Simulation summary

hexagonal Y5Ge3 (space group P6_3/mcm), point defect Sb_Ge, 1 out of 12 | MACE-MPA-0 (machine-learned potential) | substitution energy -0.30 eV